GGA-PBEsol run on CuPt-ordered In0.5Al0.5P finished: cell volume per atom = 22.8 Å3/atom
MEAM (force field) run on FeCo2Mn (P4/mmm) finished: cell volume per atom = 11.4 Å3/atom
GGA-PBE run on SnHfO4 (Cmmm) finished: cell volume per atom = 12.7 Å3/atom
rev-vdW-DF2 run on SnGeSTe (Pmc21) finished: cell volume per atom = 27.1 Å3/atom